At the ωB97M(2)//PBE0-D3(BJ) level, the gas-phase reaction GeMe3(OPh) → GeMe3 + OPh (remark: not checked against measurements) shows a bond dissociation enthalpy at 298 K of 338.8 kJ/mol.
At the r²SCAN-D4//PBE0-D3(BJ) level, the gas-phase reaction PMe2(NEtMe) → PMe2 + NEtMe (remark: not checked against measurements) shows a bond dissociation enthalpy at 298 K of 256.1 kJ/mol.
According to ωB97M(2)//PBE0-D3(BJ), the gas-phase reaction TeH(tBu) → TeH + tBu (remark: spin-orbit coupling is treated only roughly) has a bond dissociation enthalpy at 298 K of 207.7 kJ/mol.
According to ωB97M-V//PBE0-D3(BJ), the gas-phase reaction WCl3 → WCl2 + Cl (remark: a ground state's spin is unsure) has a bond dissociation enthalpy at 298 K of 429.6 kJ/mol, a Gibbs energy of reaction at 298 K and 1 bar of 389 kJ/mol, a Gibbs energy of reaction at 500 K and 1 bar of 361 kJ/mol and a Gibbs energy of reaction at 700 K and 1 bar of 333 kJ/mol.
According to r²SCAN-D4//PBE0-D3(BJ), the gas-phase reaction AlCl2(NH2) → AlCl(NH2) + Cl (remark: not checked against measurements) has a bond dissociation enthalpy at 298 K of 487.2 kJ/mol.
According to CCSD(T)//PBE0-D3(BJ), the gas-phase reaction NiMe2(cod) → NiMe(cod) + Me (cod: 1,5-cyclooctadiene) (remark: a large T1 diagnostic) has a bond dissociation enthalpy at 298 K of 213.5 kJ/mol.
At the PBE0-D3(BJ) level, the gas-phase reaction BMe(NMe2)2 → B(NMe2)2 + Me (remark: not checked against measurements) shows a bond dissociation enthalpy at 298 K of 406.0 kJ/mol and a reaction entropy at 298 K and 1 bar of 165 J/(mol K).
According to CCSD(T)//PBE0-D3(BJ), the gas-phase reaction Ti(NMe2)4(OMe2) → Ti(NMe2)4 + Me2O (remark: not checked against measurements; a ligand is only loosely held) has a bond dissociation enthalpy at 298 K of 15.3 kJ/mol.
At the PBE0-D3(BJ) level, the gas-phase reaction AlH2(NiPr2) → AlH2 + NiPr2 (remark: not checked against measurements) shows a bond dissociation enthalpy at 298 K of 369.2 kJ/mol and a reaction entropy at 298 K and 1 bar of 180 J/(mol K).
At the CCSD(T)//PBE0-D3(BJ) level, the gas-phase reaction Cr(CO)5(PEt3) → Cr(CO)4(PEt3) + CO (remark: the program warned about an electronic state) shows a bond dissociation enthalpy at 298 K of 182.8 kJ/mol.
At the ωB97M-V//PBE0-D3(BJ) level, the gas-phase reaction SiMe(NMe2)3 → SiMe(NMe2)2 + NMe2 (remark: not checked against measurements) shows a bond dissociation enthalpy at 298 K of 416.4 kJ/mol, a Gibbs energy of reaction at 298 K and 1 bar of 355 kJ/mol, a Gibbs energy of reaction at 500 K and 1 bar of 312 kJ/mol and a Gibbs energy of reaction at 700 K and 1 bar of 270 kJ/mol.
At the CCSD(T)//PBE0-D3(BJ) level, the gas-phase reaction Si(NiPr2)(OMe)3 → Si(OMe)3 + NiPr2 (remark: not checked against measurements) shows a bond dissociation enthalpy at 298 K of 425.9 kJ/mol.
According to r²SCAN-D4//PBE0-D3(BJ), the gas-phase reaction BMe2(NHEt) → BMe2 + NHEt (remark: not checked against measurements) has a bond dissociation enthalpy at 298 K of 508.2 kJ/mol.
At the CCSD(T)//PBE0-D3(BJ) level, the gas-phase reaction Hf(OMe)4(py) → Hf(OMe)4 + pyridine (py: pyridine) (remark: not checked against measurements) shows a bond dissociation enthalpy at 298 K of 66.8 kJ/mol.
At the CCSD(T)//PBE0-D3(BJ) level, the gas-phase reaction SiH3Cl → SiH2Cl + H shows a bond dissociation enthalpy at 298 K of 384.9 kJ/mol.
According to CCSD(T)//PBE0-D3(BJ), the gas-phase reaction HfCl3(OH) → HfCl3 + OH (remark: not checked against measurements) has a bond dissociation enthalpy at 298 K of 561.6 kJ/mol.